Calculated properties

At the optB86b-vdW level, the (001) surface of YZr2N3 (space group I4/mmm) (13.9 Å film) shows a density of states within about 0.2 eV of the Fermi energy of 0.274 states/eV per atom.
At the AM05 level, NbSiSb(100) (space group P4/nmm) (d_slab = 5.4 Å) shows a density of states within about 0.2 eV of the Fermi energy of 0.838 states/eV per atom.
According to HSE12s, a film with its surfaces parallel to the (001) planes of ZrTi3Nb3 (approximately 15 Å thick, indexed in the ordered unit cell, with Ta on the outermost Zr sites) has a density of states within about 0.2 eV of the Fermi energy of 1.081 states/eV per atom.
According to r²SCAN+SOC, SrRhAs (space group P63/mmc) has a density of states within about 0.2 eV of the Fermi energy of 0.850 states/eV per atom.
At the HSE12s level, MgHf2S4 (space group C2/m) shows a density of states within about 0.2 eV of the Fermi energy of 0.312 states/eV per atom.
At the BEEF-vdW level, FeCo4Pt(10-10) (space group P6/mmm) (d_slab = 13.8 Å) shows a density of states within about 0.2 eV of the Fermi energy of 0.881 states/eV per atom, a near-E_F spin polarization of -67.03 % and a largest single-site spin moment (m_max) of 2.703 μ_B.
At the HISS level, the (001) surface of Ag2Te3 (space group Immm) (9.9 Å film) (remark: doubtful) shows a density of states within about 0.2 eV of the Fermi energy of 0.211 states/eV per atom.
According to PBEsol+SOC, CoPt3Ni2(100) (space group C2/m) (d_slab = 6.5 Å) has a density of states within about 0.2 eV of the Fermi energy of 1.555 states/eV per atom, a largest single-site spin moment (m_max) of 2.004 μ_B and a maximum absolute site-resolved orbital moment m_orb of 0.132 μ_B.
According to LDA, a film with its surfaces parallel to the (110) planes of MgTi2Mo (film thickness ~9 Å, plane indexed on the ordered lattice) has a density of states within about 0.2 eV of the Fermi energy of 1.231 states/eV per atom.
At the MS-B86bl level, a film with its surfaces parallel to the (001) planes of BaSnCuSe3 (approximately 9 Å thick, indexed in the ordered unit cell, with S on the outermost Se sites) shows a density of states within about 0.2 eV of the Fermi energy of 0.597 states/eV per atom.
At the PBEsol level, CaMn4Ge6(001) (space group I-42m) (d_slab = 4.4 Å) shows a density of states within about 0.2 eV of the Fermi energy of 0.762 states/eV per atom, a near-E_F spin polarization of -9.26 % and a largest single-site spin moment (m_max) of 2.217 μ_B.
At the PBEsol level, the (10-10) surface of LaRh2NiGa4 (space group R-3m) (3.6 Å film) shows a density of states within about 0.2 eV of the Fermi energy of 0.471 states/eV per atom.
According to PBEsol, TiPdIn(10-10) (space group P63/mmc) (d_slab = 8.0 Å) (remark: doubtful) has a density of states within about 0.2 eV of the Fermi energy of 1.210 states/eV per atom.
According to HISS, NiCu5 (space group P-3m1) has a density of states within about 0.2 eV of the Fermi energy of 0.199 states/eV per atom, a near-E_F spin polarization of 0.28 % and a largest single-site spin moment (m_max) of 1.115 μ_B.
According to HSE12, Ti3ZnAl(001) (space group Cmcm) (d_slab = 7.8 Å) has a density of states within about 0.2 eV of the Fermi energy of 0.654 states/eV per atom.
At the r2SCAN level, the (100) surface of PdGaAl (space group I4mm) (5.0 Å film) shows a density of states within about 0.2 eV of the Fermi energy of 0.358 states/eV per atom.
According to r²SCAN+rVV10, Cr2TaNbC4(11-20) (space group R-3m) (d_slab = 7.7 Å) has a density of states within about 0.2 eV of the Fermi energy of 0.406 states/eV per atom, a near-E_F spin polarization of 43.86 % and a largest single-site spin moment (m_max) of 2.384 μ_B.
According to LDA, MnGaSi (space group I4/mmm) has a density of states within about 0.2 eV of the Fermi energy of 0.634 states/eV per atom.
According to HISS, the (110) surface of V3Au2 (space group I4/mmm) (6.5 Å film) has a density of states within about 0.2 eV of the Fermi energy of 0.462 states/eV per atom.
At the PBEsol level, a film with its surfaces parallel to the (110) planes of IrCu (~8 Å slab cut parallel to {110} of the tetragonal parent structure, with Ru occupying the outermost Cu sites) shows a density of states within about 0.2 eV of the Fermi energy of 1.299 states/eV per atom.
At the r2SCAN level, Sc5Bi4Te(100) (space group I4/m) (d_slab = 9.3 Å) shows a density of states within about 0.2 eV of the Fermi energy of 0.403 states/eV per atom.
At the HSE06 level, Sc4NiCu2Ga(11-20) (space group R-3m) (d_slab = 11.4 Å) shows a density of states within about 0.2 eV of the Fermi energy of 0.565 states/eV per atom.
At the HSE03 level, a film with its surfaces parallel to the (11-20) planes of Ta4SnC2P (film thickness ~8 Å, plane indexed on the ordered lattice) shows a density of states within about 0.2 eV of the Fermi energy of 0.430 states/eV per atom.
At the r2SCAN level, Hf2Ge(101) (space group I4/mcm) (d_slab = 4.1 Å) shows a density of states within about 0.2 eV of the Fermi energy of 0.947 states/eV per atom.